When the TDMAHf/Rh(111) adsorption system (bare surface) (coverage 1.01 per nm², intact) is calculated with r2SCAN+rVV10, the shortest bond from adsorbate Hf to surface Rh is 2.76 Å, the shortest bond from adsorbate N to surface Rh is 2.17 Å, the largest change in Hf-N bond length on adsorption is 0.108 Å, the largest change in C-N bond length on adsorption is 0.021 Å and the largest change in C-H bond length on adsorption is 0.012 Å.